{"compound": "CoNiAgAl₃", "space_group": "No. 99", "method": "PET-OMat-S (machine-learned potential)", "ΔE relative to the I4/mmm ordered structure (100% unlike pairs) [meV/atom]": -13.94}
{"compound": "Sc₃IrRhPb", "space_group": "No. 99", "method": "BEEF-vdW", "remark": "doubtful: it includes the strain energy of another functional's geometry", "ΔE relative to the I4/mmm ordered structure (100% unlike pairs) [meV/atom]": 7.024}